According to r²SCAN+rVV10, a surface Al atom (bonded to 6 Ru and 3 Al, and to 2 C and Co of the adsorbate; 0.2 Å below the adsorbate-free surface's top heavy atom) beside intact adsorbed CoCp(CO)2 on bare RuAl(110) (coverage 1.00 per nm²) has a shortest bond length Al-Ru of 2.44 Å, a longest bond length Al-Ru of 2.58 Å, a shortest bond length Al-Al of 2.85 Å, a longest bond length Al-Al of 2.93 Å, a bond length Al-C (to the adsorbate) of 2.26 Å and a bond length Al-Co (to the adsorbate) of 2.58 Å.